Calculated properties

hexagonal HfCu<sub>2</sub> (space group P6/mmm, No. 191), +0.75% (0001) biaxial strain by SG4 (remark: without LO-TO splitting) => maximum zone-center phonon frequency (no LO-TO splitting) 239 cm-1
rhombohedral CdAlAsSe (space group R3m, No. 160) by mBEEF => volume 25.5 Å^3/atom
trigonal Ba<sub>3</sub>OS<sub>2</sub> (space group P-3m1, No. 164), +1.6% [1-100] uniaxial strain by B1WC => computed energy band gap 3.01 eV
trigonal SrAl<sub>2</sub>C<sub>2</sub> (space group P-3m1, No. 164) by PET-OMat-S (machine-learned potential) => frequency of the lowest Γ-point optical mode (negative values denote imaginary frequencies) 138.0 cm-1
orthorhombic Ta<sub>4</sub>C<sub>3</sub>Si (space group Pmm2, No. 25) by DFT (PBEsol) => frequency of the lowest Γ-point optical mode (negative values denote imaginary frequencies) 82.26 cm-1
In4P3As (space group P3m1) by r²SCAN+SOC => electron effective mass m* 0.06 m0
orthorhombic MoPd<sub>2</sub> (space group Immm, No. 71), at the lattice parameters of TiPd<sub>2</sub> by LAK => electronic density of states near the Fermi level (within about 0.2 eV) 0.691 states/eV per atom, average Fermi velocity 3.806 10⁵ m/s
orthorhombic MgMn<sub>2</sub>Hg<sub>2</sub>Te<sub>5</sub> (space group Imm2, No. 44), at the lattice parameters of MgCd<sub>2</sub>Hg<sub>2</sub>Te<sub>5</sub> by r²SCAN+rVV10 => largest on-site spin moment 4.618 μ_B